First-principles data

According to r²SCAN+rVV10, La2GeI2 (R-3m) has a formation enthalpy of -1.66 eV per atom.
According to r2SCAN, kappa-AlCCo3 (Pm-3m) has a formation enthalpy of -0.12 eV per atom.
According to PBEsol, MoTi (Cmmm) has a formation enthalpy of -0.09 eV per atom.
At the PBE level, ideal β-cristobalite germanium(IV) oxide (Fd-3m) shows a formation enthalpy of -1.49 eV per atom. Experiment gives GeO2 (phase not stated) a formation enthalpy of -551 kJ/mol (298 K).
At the LDA level, ordered InP0.5Sb0.5 (R3m) shows a formation enthalpy of -0.09 eV per atom.
According to r²SCAN+D3(BJ), ordered InSe0.75S0.25 (P3m1) has a formation enthalpy of -0.68 eV per atom.
According to r²SCAN+rVV10, FeRhPtAl (Pmmm) (remark: doubtful: it includes the strain energy of another functional's geometry) has a formation enthalpy of -0.66 eV per atom.
According to LDA, wurtzite InAs (P63mc) has a formation enthalpy of -0.19 eV per atom. In experiments on InAs (F-43m), the formation enthalpy is -58.6 kJ/mol (298 K).